| compound | symmetry | functional | net spin moment [μB/atom] |
|---|---|---|---|
| Al₃LaCaO₇ | #4 | HSE06 | 0.00 |
| GaPd₂Te | #59 | r2SCAN | 0.00 |